Calculated properties

The band of the O-H stretch of weakly hydrogen-bonded OH bonded to Si (the higher in wavenumber of 2 such; 2 modes per cell) at the reacting site before the step O-H* + Hf(MeCp)2Me(OMe) → O-Hf(MeCp)2(OMe)* + CH4 on low-cristobalite SiO2(101) (single-silanol coverage: 4.9 nm⁻²) (A_cell = 1.6 nm²) was studied in r2SCAN+rVV10, where its mean length of the stretching bonds equals 0.964 Å, its Cartesian force constant between the bond's two atoms (along the bond) equals 48.9 eV/Å² and its hydrogen-bond length from H to O equals 2.55 Å.